Simulation summary

[transition-state theory on optB88-vdW//r2SCAN+rVV10] amorphous HfO2 surface with an OH density of 6.7 nm⁻², reaction SiMe3(NHSiMe3) → SiMe3* + NHSiMe3* (with one of the surface's OH pulled off it and onto the Si, so that the unit has no bond to the surface; SiMe3(NHSiMe3) = hexamethyldisilazane), 1.19 nm² cell, gas at 10 Pa (remark: r2SCAN+rVV10 missed its lab check on sticking probabilities; a product has no bond to the surface, and might desorb; one patch of a glass that a learned potential made; the product can fall back, so it assumes a further step that takes 1 s; with estimated vibrations): log10 of the net rate per site in s⁻¹, ignoring competing reactions (150 °C) = -5.9, log10 of the net rate per site in s⁻¹, ignoring competing reactions (250 °C) = -7.5, log10 of the net rate per site in s⁻¹, ignoring competing reactions (350 °C) = -9.0, log10 of the net rate per site in s⁻¹, ignoring competing reactions (450 °C) = -10.0